Computed values

Q: What does harmonic transition-state theory on rev-vdW-DF2 give for the reaction Mo((CH3)3CN)2(N(CH3)2)2* → Mo((CH3)3CN)(N(CH3)2)2* + (CH3)3CN* on Mo(110) precovered with 3.4 C2H5 per nm² (1.75 nm² cell) (remark: this method missed its lab check on clean surfaces' barriers; may be too fast, as any rise to the separated fragments isn't counted)?
A: The log10 of the reaction probability per collision from the gas (300 °C, if the layer doesn't block it) is 0.0.

Task: estimate the harmonic transition-state theory on optB88-vdW//rev-vdW-DF2 result for the reaction Ru(dmbd)(CO)3* → Ru(dmbd)(CO)2* + CO* on Ru(0001) precovered with 7.5 H per nm² (1.59 nm² cell, dmbd: 2,3-dimethylbutadiene) (remark: the same calculation in rev-vdW-DF2 missed its lab check on clean surfaces' barriers; may be too fast, as any rise to the separated fragments isn't counted).
Answer: log10 of the reaction probability per collision from the gas (300 °C, if the layer doesn't block it) 0.0

Task: estimate the harmonic transition-state theory on RPBE//rev-vdW-DF2 result for the reaction Rh(acac)3* → Rh(CH3C(O)CHC(CH2)O)(acac)2* + H* on Rh(111) precovered with 5.7 CO per nm² (1.57 nm² cell, acac: acetylacetonate) (remark: any barrier to entering the layer is left out; may be too fast, as any rise to the separated fragments isn't counted).
Answer: log10 of the reaction probability per collision from the gas (300 °C, if the layer doesn't block it) -37.9